4H-silicon carbide, As-vacancy pair (As_{Si}–v_{C}), at the h site of Si and the k site of C, spin moment 0 μB in charge state +3 and 1 μB in charge state +2 | DFT-HSE06 (remark: the pair isn't bound at some charges) | mass-weighted displacement ΔQ between the charge states (+3/+2) 1.89 amu^½ Å | largest displacement of an atom between the charge states (+3/+2) 0.19 Å